TaAs (space group F-43m, No. 216) | PBE | ΔH_f 0.5 eV atom⁻¹
In3PAs2 (space group Imm2, No. 44) | PBE+D4 (remark: doubtful: it includes the strain energy of another functional's geometry) | ΔH_f -0.2 eV atom⁻¹
YbC6 (space group P63/mmc, No. 194) | PBE+D3(BJ) (remark: doubtful: it includes the strain energy of another functional's geometry) | ΔH_f -0.2 eV atom⁻¹
CdAl2Se2Te2 (space group P1, No. 1) | PBEsol | ΔH_f -0.5 eV atom⁻¹